BaMg2Sb2 (C2/c), neutral Sb_i defect, 40-atom cell, chemical potentials of the pure elements by MACE-MPA-0 (machine-learned potential) => ΔE_f 1.10 eV
IrMg4RhSn2 (P-6m2), neutral Rh_Mg defect (next to 1 Ir, 4 Mg, 3 Rh and 3 Sn), 32-atom cell, chemical potentials of the pure elements by DFT-HSE06 (remark: doubtful: it includes the strain energy of another functional's geometry) => ΔE_f 0.18 eV
Au4Cu3In (C2/m), neutral Cu-on-In antisite, 32-atom cell, from the pure elements by DFT (LDA) (remark: doubtful: it includes the strain energy of another functional's geometry) => ΔE_f 0.97 eV
AgS2 (P2/c), neutral Li_i defect, 24-atom supercell, S-rich conditions by MACE-MPA-0+D3(BJ) (machine-learned potential) => ΔE_f -1.92 eV
YScN2 (C2), neutral Y-on-Sc antisite (site 1 of 3), 36-atom cell, from the pure elements by DFT-PBEsol => ΔE_f 0.48 eV
Al2NbTi (P4/mmm), neutral V_Al defect, 32-atom cell, chemical potentials of the pure elements by SevenNet-0 (machine-learned potential) => ΔE_f 2.65 eV
Mg3S2Se (Cc), neutral Mg vacancy (site 3 of 3), 48-atom cell, from the pure elements by DFT-HSE06 => ΔE_f 6.15 eV
Ge4Ir5Sr2 (Fmmm), neutral V_Ir defect (site 2 of 3), 33-atom cell, chemical potentials of the pure elements by DFT-r2SCAN => ΔE_f 1.04 eV
Al8CoLa2 (P4/mmm), neutral V_Al defect (site 3 of 3), 33-atom cell, chemical potentials of the pure elements by vdW-DF-cx (remark: doubtful: it includes the strain energy of another functional's geometry) => ΔE_f 1.99 eV
Ag2Au3In (Pmmn), neutral In_Ag defect, 24-atom cell, chemical potentials of the pure elements by rMS-RPBEl (remark: doubtful: it includes the strain energy of another functional's geometry) => ΔE_f 0.11 eV
Ta6WC7 (P-1), neutral B interstitial, 42-atom cell, from the pure elements by DFT-PBEsol (remark: doubtful: it relaxed to a cell whose proportions differ from the given one's by over 8%) => ΔE_f 2.88 eV
AgCa3Mg2 (C2/m), neutral Ag_Mg defect (next to 4 Ag, 8 Ca and 2 Mg), 36-atom cell, chemical potentials of the pure elements by SevenNet-0 (machine-learned potential) => ΔE_f -0.66 eV
Se8TaW3 (Pmm2), neutral Ta_W defect (site 3 of 3), 24-atom cell, chemical potentials of the pure elements by PET-OMAD-S (machine-learned potential) (remark: doubtful: it includes the strain energy of another functional's geometry) => ΔE_f -0.95 eV
MoNNb (P4/nmm), neutral V_Nb defect, 24-atom cell, chemical potentials of the pure elements by DFT-HSE06 (remark: doubtful: it includes the strain energy of another functional's geometry) => ΔE_f 3.81 eV
Pt4S3Se7Ti (P3m1), neutral Se_Pt defect (site 1 of 4), 45-atom cell, chemical potentials of the pure elements by rVV10 => ΔE_f 1.52 eV
GaMo6Pt (Pm-3), neutral Ga_Mo defect, 32-atom cell, chemical potentials of the pure elements by optB88-vdW (remark: doubtful: it includes the strain energy of another functional's geometry) => ΔE_f 0.79 eV
BaHBr2 (P2/m), neutral Br vacancy (14-fold site), 32-atom cell, from the pure elements by DFT-PBEsol => ΔE_f 4.09 eV
As2Si, neutral V_Si defect (site 1 of 2) in a sheet, 48-atom supercell, As-rich conditions by SevenNet-l3i5 (machine-learned potential) => ΔE_f 1.13 eV
Ca8As5S (I-4), neutral Ca vacancy (site 1 of 2), 28-atom cell, from the pure elements by PET-MAD-S 1.6 (machine-learned potential) => ΔE_f 3.36 eV
FeNiZn2 (P4mm), neutral V_Fe defect, 32-atom cell, chemical potentials of the pure elements by DFT-r2SCAN => ΔE_f 1.48 eV
LiO8W2Y (P2/c), neutral V_Li defect, 48-atom cell, chemical potentials of the pure elements by DFT-r2SCAN => ΔE_f 5.93 eV
MgZn3O4 (Cc), neutral Zn interstitial, 32-atom cell, from the pure elements by DFT-r2SCAN => ΔE_f 4.00 eV
GaGeInTe3 (P3m1), neutral V_Te defect (next to 3 Ga and 3 Ge), 24-atom cell, chemical potentials of the pure elements by DFT-HSE06 (remark: doubtful: it includes the strain energy of another functional's geometry) => ΔE_f 1.59 eV
Cs2Ga3 (Fmmm), neutral V_Cs defect (18-fold site), 30-atom supercell, Cs-rich conditions by DFT-PBEsol => ΔE_f 0.38 eV
N2OTaY (Pmc21), neutral V_Y defect, 40-atom cell, chemical potentials of the pure elements by r2SCAN+rVV10 => ΔE_f 10.33 eV
Al3As5Ga3P (Pm), neutral Al_i defect, 24-atom cell, chemical potentials of the pure elements by DFT-PBEsol (remark: doubtful) => ΔE_f 2.35 eV
As4In7P3 (Imm2), neutral Cu_i defect, 28-atom cell, chemical potentials of the pure elements by DFT-PBEsol (remark: doubtful) => ΔE_f 1.38 eV
Mg2Rh2Si (P4/mbm), neutral Mg_Si defect, 40-atom cell, chemical potentials of the pure elements by optB88-vdW (remark: doubtful: it includes the strain energy of another functional's geometry) => ΔE_f 1.00 eV
InAl4N5 (Imm2), neutral In-on-Al antisite (site 1 of 2), 50-atom cell, from the pure elements by SevenNet-0 (machine-learned potential) => ΔE_f 3.51 eV
In4P2AsSb (Cm), neutral Cu interstitial, 32-atom cell, from the pure elements by r2SCAN+D3(BJ) (remark: doubtful: it includes the strain energy of another functional's geometry) => ΔE_f 1.66 eV
Cs3MnO3 (P1), neutral Cs vacancy (5-fold site), 28-atom cell, from the pure elements by DFT-HSE06 => ΔE_f 1.20 eV
Cu5Pt3 (R-3m), neutral V_Pt defect, 32-atom supercell, Cu-rich conditions by DFT-PBEsol => ΔE_f 1.68 eV